Calculated properties

1. Zr6GaN4 [Cmcm]: r2SCAN ρ_calc 7.10 g/cc, E_hull (compound itself excluded from the hull) 46 meV/atom, atomization energy per atom 6.66 eV per atom, total DOS at the Fermi energy 0.43 per eV per atom
2. aluminate sodalite Al6Sr4O12Se: HSE06 calculated smallest direct gap 4.12 eV, calculated electronic band gap E_g with SOC included 4.03 eV
3. zinc-blende ZnS: the study of doping limits (r2SCAN, against HSE06's band edges) p-type pinning level E_pin − E_VBM -0.36 eV, E_CBM − E_pin for n-type doping 0.12 eV
4. GdNaO2 [I41/amd]: HSE06 calculated smallest direct gap 5.44 eV
5. Ti3ZrCa24O32 [Pm-3m]: r2SCANh net magnetization 0.00 μB per atom
6. Hf2NbAl [Cmcm]: r2SCAN ρ_calc 10.28 g/cc, E_hull (compound itself excluded from the hull) 23 meV/atom, atomization energy per atom 5.97 eV per atom, total DOS at the Fermi energy 0.67 per eV per atom
7. ZnMg3O4 [Pm-3m], In substitutional on Mg: a hydrogen-like model (on r2SCAN's band mass) (remark: a hydrogen-like estimate) deepest defect energy level above the VBM or below the CBM, whichever is closer (DFT-HSE06) 0.03 eV, E_C − E_D for In (HSE06) 0.03 eV
8. clinopyroxene CaZnGe2O6 [C2/c]: HSE06 calculated smallest direct gap 4.65 eV, calculated electronic band gap E_g with SOC included 4.51 eV